First-principles data

Q: What does r²SCAN give for TiAgCuAl (space group F-43m)?
A: The density of electronic states g(E) within roughly 0.2 eV on either side of the Fermi level is 0.452 states/eV per atom, the mean carrier speed at the Fermi energy is 4.760 10⁵ m/s, the G_VRH is 40.98 GPa, the E_VRH is 111.8 GPa, the elastic stiffness constant C11 is 154.7 GPa and the elastic stiffness constant C12 is 127.8 GPa.

Task: estimate the PBEsol result for TiNiZn4Cd2 (space group P4/mmm).
Answer: density of electronic states g(E) within roughly 0.2 eV on either side of the Fermi level 0.410 states/eV per atom

Q: What does HSE06 give for CuAg2Sn4 (space group C2/m)?
A: The density of electronic states g(E) within roughly 0.2 eV on either side of the Fermi level is 0.332 states/eV per atom.

Q: What does HISS give for Y3Zn2In3 (space group P-62m) (remark: doubtful: it relaxed to a cell whose proportions differ from the given one's by over 8%)?
A: The density of electronic states g(E) within roughly 0.2 eV on either side of the Fermi level is 0.458 states/eV per atom.

Q: What does PBEsol give for MnPdP (space group P-62m) (spins parallel)?
A: The density of electronic states g(E) within roughly 0.2 eV on either side of the Fermi level is 0.719 states/eV per atom, the spin polarisation in the vicinity of the Fermi level is -18.36 % and the maximum atom-resolved spin moment is 2.818 μB.

Q: What does HSE03 give for CeSn (space group I41/amd) (remark: doubtful: the run may have ended in a false, metastable or unconverged electronic or spin state)?
A: The density of electronic states g(E) within roughly 0.2 eV on either side of the Fermi level is 1.639 states/eV per atom, the spin polarisation in the vicinity of the Fermi level is 67.36 % and the maximum atom-resolved spin moment is 0.992 μB.

Q: What does v2-sregTM give for Co4PtPd2Ni3 (space group P4mm)?
A: The density of electronic states g(E) within roughly 0.2 eV on either side of the Fermi level is 0.987 states/eV per atom, the spin polarisation in the vicinity of the Fermi level is -63.75 % and the maximum atom-resolved spin moment is 1.900 μB.

Task: estimate the r2SCAN+SOC result for Ta3TiC2Ge2 (space group P3m1).
Answer: density of electronic states g(E) within roughly 0.2 eV on either side of the Fermi level 0.414 states/eV per atom

Task: estimate the r2SCAN+SOC result for W3Si2 (space group P4/mbm) (+2% biaxial strain in the (001) plane).
Answer: density of electronic states g(E) within roughly 0.2 eV on either side of the Fermi level 0.499 states/eV per atom, strain-induced change in total energy 11.44 meV atom⁻¹ and ⟨σ_∥⟩ (tension positive) 6.032 GPa

Task: estimate the r2SCAN+D3(BJ) result for Si2C3 (space group Imma) (remark: doubtful: the k-mesh, or the interpolation on it, may be too coarse).
Answer: density of electronic states g(E) within roughly 0.2 eV on either side of the Fermi level 0.195 states/eV per atom

Task: estimate the OFR2 result for Cu3Se2 (space group R32) (+2.4% biaxial strain in the (0001) plane).
Answer: density of electronic states g(E) within roughly 0.2 eV on either side of the Fermi level 0.758 states/eV per atom

Q: What does PBEsol give for LaCuAg3Si2 (space group Amm2) (+3% biaxial strain in the (001) plane)?
A: The density of electronic states g(E) within roughly 0.2 eV on either side of the Fermi level is 0.348 states/eV per atom and the ⟨σ_∥⟩ (tension positive) is 3.182 GPa.

Q: What does HSE06 give for La2Fe2CoPtB4 (space group C222) (+1.5% uniaxial strain along [001])?
A: The density of electronic states g(E) within roughly 0.2 eV on either side of the Fermi level is 0.271 states/eV per atom, the strain-induced change in total energy is 3.125 meV atom⁻¹ and the uniaxial stress (+ tensile, − compressive) is 4.681 GPa.

Q: What does r²SCAN give for V2Cr3Ru (space group R-3m)?
A: The density of electronic states g(E) within roughly 0.2 eV on either side of the Fermi level is 1.111 states/eV per atom, the spin polarisation in the vicinity of the Fermi level is 25.12 % and the maximum atom-resolved spin moment is 0.891 μB.

Q: What does r²SCAN give for LaAuZn2Si (space group Imm2) (-1.2% uniaxial strain along [100])?
A: The density of electronic states g(E) within roughly 0.2 eV on either side of the Fermi level is 0.334 states/eV per atom, the strain-induced change in total energy is 0.975 meV atom⁻¹ and the uniaxial stress (+ tensile, − compressive) is -1.223 GPa.

Q: What does r²SCAN give for Ti4VIn3 (space group I4/mmm) (+3% uniaxial strain along [100])?
A: The density of electronic states g(E) within roughly 0.2 eV on either side of the Fermi level is 0.564 states/eV per atom, the strain-induced change in total energy is 4.912 meV atom⁻¹ and the uniaxial stress (+ tensile, − compressive) is 3.130 GPa.